{"formula": "pristine (110) facet of Ta", "case": "ordered monolayer of the sulfonic acid C12H26O3S (R-SO3H → RSO3* + ½ H2, R = dodecyl), 3.72 × 10¹⁴ molecules/cm², 2 per cell", "xc": "optB88-vdW on rev-vdW-DF2 geometries", "remark": "not checked against measurements", "SAM formation energy per molecule vs the unfunctionalized surface and gas-phase precursor (negative if exothermic) [eV]": -4.00}
{"formula": "vapor-phase ligand metathesis of NbI5 with TiCl4 giving NbClI4 and TiCl3I", "xc": "transition-state theory with Eckart tunneling on PBE0-D3(BJ)//ωB97X-D3(BJ)", "remark": "not checked against measurements; overstated, as the saddle lies below the reactants", "base-10 logarithm of the limiting high-pressure rate constant k∞ in cm³ molecule⁻¹ s⁻¹ at 100 °C": -14.6, "base-10 logarithm of the limiting high-pressure rate constant k∞ in cm³ molecule⁻¹ s⁻¹ at 200 °C": -14.9, "base-10 logarithm of the limiting high-pressure rate constant k∞ in cm³ molecule⁻¹ s⁻¹ at 300 °C": -15.0, "base-10 logarithm of the limiting high-pressure rate constant k∞ in cm³ molecule⁻¹ s⁻¹ at 400 °C": -15.1}
{"formula": "hydroxylated monoclinic HfO2(-111) slab carrying 2.3 bridging and 2.3 terminal OH groups per square nanometer", "case": "band of the antisymmetric deformation of CH3 bonded to Al (2 modes per cell) at the reacting site after the step O-H* + AlMe3 → O-AlMe2* + CH4, cell area 1.3 nm²", "xc": "r²SCAN+rVV10", "remark": "such values missed their lab check in r2SCAN+rVV10; the product may have lower forms", "intensity-weighted centroid of the harmonic frequencies [cm⁻¹]": 1439, "harmonic wavenumber after deuteration (H → D) [cm⁻¹]": 1040}
{"formula": "InGaZnO4", "sg": "P2/m, no. 10", "case": "N_O-N_O, Ga and Zn ordered in rows, charge +2, spin 1, on the O site with 2 Ga and 2 Zn at a mean 1.99 Å and the O site with 3 In and 1 Zn at a mean 2.12 Å, about C1 symmetry, nucleus: O with 2 Ga at 1.90 to 1.96 Å and 2 Zn at 2.02 to 2.10 Å, 3.64 Å from the atom with the most spin", "xc": "HSE06", "remark": "the ground state is unsure", "p-orbital spin population in the atom's PAW sphere [electrons]": 0.011}
{"formula": "WSi2", "sg": "I4/mmm, no. 139", "case": "Zr_W defect, element-rich limits at μi = μi(pure element) or where a vacancy formation energy reaches zero, other compounds neglected", "xc": "r2SCAN", "remark": "not checked against measurements; may not be converged with the cell's size", "solution energy of Zr under W-rich conditions, relative to bulk Zr [eV]": 0.58, "solution energy of Zr under Si-rich conditions, relative to bulk Zr [eV]": -0.36}
{"formula": "clean Si0.5Ge0.5(100) with the p(2×2) buckled-dimer reconstruction", "case": "recoil ejection of Ge from the surface, Ge atom 0.05 Å below the topmost atom, with 3 Ge-Si bonds to the surface, recoil along the outward surface normal, 1.22 nm² cell, 0 K", "xc": "r2SCAN", "remark": "Bader's method divides the host's own bonds unreliably", "Bader partial charge on the recoil germanium atom before it is kicked [e]": -0.05, "mean Bader charge ⟨q_Si⟩ of its bonding partners before the recoil [e]": 0.18}
{"formula": "bond scission in AlH(CH3)2* to give AlH(CH3)* and CH3* on Al-terminated RuAl(100) with a pre-existing Ru adlayer of 22.3 atoms per nm²", "case": "surface cell area 1.07 nm²", "xc": "harmonic transition-state theory on RPBE//rev-vdW-DF2", "remark": "a bond is so stretched that an adsorbate may be little more than its pieces; the program warned about an electronic state; an adsorbed state may be short-lived; it may split as it lands; the layer has a lower arrangement that the search missed; the layer is metastable; further bonds break past the saddle", "log10 k_fwd (s⁻¹) at 200 °C": 12.1, "log10 k_fwd (s⁻¹) at 300 °C": 12.3, "log10 k_fwd (s⁻¹) at 400 °C": 12.4}
{"formula": "Mo(110)-(2×1)-O (θ = 1/2, 3-fold hollow sites)", "case": "Si atom (bonded to 4 O) of intact adsorbed Si(OEt)4, 0.89 nm⁻² coverage", "xc": "r²SCAN ΔSCF on r²SCAN+rVV10 geometries", "remark": "its lab check passed, but had no case like this; at best metastable, as a reacted form is lower", "BE(Si 2p3/2) relative to the Fermi edge with single-line experimental calibration [eV]": 103.01}